DFT results

According to DFT (r2SCAN), Ag5(PO4)F2 (Amm2) (remark: elastically unstable) has a density of 6.71 g/cc.

According to DFT (r2SCAN), hexagonal CGe3Ho5 (P6_3/mcm, No. 193) has a density of 8.88 g/cc.

According to r2SCAN+rVV10, Sb5Se5S2 (C2/m) (remark: elastically unstable) has a density of 5.47 g/cc.

At the r2SCAN+rVV10 level, orthorhombic Ba2InS5Te (Cmc2_1, No. 36) shows a density of 4.60 g/cc.

At the DFT (r2SCAN) level, MgNb5O8 (P4/m) (remark: elastically unstable) shows a density of 5.92 g/cc.

At the DFT (r2SCAN) level, tetragonal Ir2RhY3 (P4/mmm, No. 123) shows a density of 10.5 g/cc.

At the DFT (r2SCAN) level, CePd2Zn3 (P6/mmm) shows a density of 8.58 g/cc.

At the DFT (r2SCAN) level, BaAlSn2 (Cmcm) shows a density of 5.46 g/cc.

According to DFT (r2SCAN), Sr3Ta2O8 (R-3m) (remark: elastically unstable) has a density of 6.11 g/cc.

According to DFT (r2SCAN), SrNi2Sn2 (P4/nmm) has a density of 7.09 g/cc.

According to r2SCAN+U, monoclinic SrNi2(PO4)2·2H2O (C2/m, No. 12) has a density of 3.95 g/cc.

At the DFT (r2SCAN) level, tetragonal Nb5Sn2Ti (P-4m2, No. 115) shows a density of 8.39 g/cc.

According to r2SCAN+rVV10, Ba3PN (P63/mmc) (remark: elastically unstable) has a density of 5.25 g/cc.

According to DFT (r2SCAN), orthorhombic In3Sn2 (Immm, No. 71) has a density of 7.19 g/cc.

At the DFT (r2SCAN) level, rhombohedral Ag6Pd (R-3m, No. 166) (remark: elastically unstable) shows a density of 10.5 g/cc.

At the DFT (r2SCAN) level, tetragonal Ca2CrGe3Pt4 (P-4m2, No. 115) shows a density of 10.1 g/cc.

According to DFT (r2SCAN), cubic Fe4N12OP6 (I-43m, No. 217) has a density of 3.77 g/cc.

At the DFT (r2SCAN) level, hexagonal C2GaTi4Zn (P-6m2, No. 187) shows a density of 5.33 g/cc.

At the DFT (r2SCAN) level, orthorhombic GaMg2Sn2 (Cmc2_1, No. 36) shows a density of 5.15 g/cc.

At the DFT (r2SCAN) level, cubic Ag2Cu2F7 (Fd-3m, No. 227) shows a density of 5.69 g/cc.

According to DFT (r2SCAN), tetragonal AuHfIrSc (P4mm, No. 99) (remark: elastically unstable) has a density of 13.9 g/cc.

According to r2SCAN+rVV10, trigonal Cu2Sb4Sr3Zn2 (P-3m1, No. 164) has a density of 5.81 g/cc.

At the DFT (r2SCAN) level, hexagonal AlCoDy3S7 (P6_3, No. 173) shows a density of 5.44 g/cc.

At the r2SCAN+rVV10 level, orthorhombic ordered HgSe0.75S0.25 (Pmn2_1, No. 31) shows a density of 7.91 g/cc.